Calculated properties

Crystal, Space group, System, Method, Substitutional energy [eV]
InNb6Ta, "Pm-3, no. 200", "germanium substitutional on indium, 1 in 4", DFT-r2SCAN, -1.14